According to HSE06 on r2SCAN geometries, a Ga atom (bonded to 5 O at 1.83 to 2.10 Å) in amorphous GaZnO_x (Ga/Zn = 5/1) (defect-free, quenched sample 8) (remark: such values missed their lab check; a learned potential made the glass; the sign means little, as η is near 1) has a nuclear quadrupole coupling constant C_Q of ⁷¹Ga of 24.7 MHz.